Simulation summary

[r²SCAN] Mn substituting for Sc at the Σ5 (210)[001] symmetric tilt grain boundary in L12 Al3Sc, substituting on the most open Sc site, one solute atom per 1.12 nm² (remark: not checked against measurements): E_seg relative to a substitutional site in bulk Al₃Sc (negative if bound) = 0.17 eV